| compound | space group | case | method | volume per atom [Å³/atom] |
|---|---|---|---|---|
| ScB₃N₄ | Imm2 | - | rev-vdW-DF2 | 10 |
| HfZrNi₂Au | Cmmm | - | DFT-PBEsol | 16 |
| Y₈Te₃Se | Amm2 | - | DFT-r2SCAN | 27 |
| Hf₂Ge | I4/mcm | uniaxial [110] strain of -1.5% | MACE-MPA-0 (machine-learned potential) | 19 |